Calculated properties

amorphous SiO2 with 4.1 OH per nm², etch step (*O)SiF3 + FNO(g) → *ONO + SiF4(g) (FNO breaking the last Si-O back bond; once the site has reacted with 2 HF), at the Si that starts bonded to F at 1.56, F at 1.57, F at 1.57 and O at 1.60 Å, whose 1.60 Å bond breaks, 1.45 nm² cell | RPBE//r2SCAN+rVV10 (remark: r2SCAN+rVV10 missed its lab check on barriers; a lower path may exist; one patch of a glass that a learned potential made; one site of one small amorphous model; the surface is metastable, as it has a lower form) | reaction barrier measured from the adsorbed initial state 0.52 eV | barrier height relative to the separated reactants 0.53 eV | reverse barrier from the adsorbed products 0.22 eV